DFT results

## silver carbonate (space group P2₁/m, No. 11), Te dopant on an Ag site, 1-in-12 replacement
MS-B86bl results
remark: doubtful: it includes the strain energy of another functional's geometry
substitution energy: -0.36 eV